the (010) ordered Ge0.75Si0.25C surface [Cm, no. 8] (16.3 Å film) was studied in DFT-LDA, where its electron work function equals 4.97 eV.

Within GGA-PBEsol, the (101) Hf4ZnGa surface [P4/mcc, no. 124] (4.0 Å film) is found to have an electron work function of 3.96 eV.

Within GGA-PBEsol, the (010) surface of Hf2WTiO8 [Imm2] (10.1 Å film) (remark: doubtful) is found to have an electron work function of 3.84 eV.

Within N12, the (001) Pt4Cu5Ge surface [P-1, no. 2] (11.5 Å film) is found to have an electron work function of 4.62 eV.